Simulation summary

* H-terminated 4H-SiC(000-1) (one H per top C) with 12.2 H per nm² replaced by I, removal of one surface atom as SiI4(g), 0.98 nm² cell: rev-vdW-DF2//r2SCAN+rVV10 (remark: not checked against measurements; a rebuilt layer, which a real surface needn't reach; an upper bound; on the hexagonally stacked one of this polytype's two terraces) ΔE_removal at the most favorable site found, with any ligands drawn from the surface 0.67 eV